First-principles data

formula, system, method, remark, quadrupole coupling C_Q of ¹¹⁵In [MHz], field-gradient asymmetry η
amorphous InGaZnO4, "In atom (bonded to 5 O; to 6 O without the defect; 2.42 Å from the defect) at an O vacancy (charge +2; the missing O was bonded to 1 In, 1 Ga and 2 Zn; nearest metals Zn at 2.2 Å, Zn at 2.4 Å, In at 2.4 Å, Ga at 3.0 Å and In at 3.6 Å)", DFT-r2SCAN, "such values missed their lab check, which had only other elements; a learned potential made the glass; includes a lasting rearrangement of the glass", -227, 0.68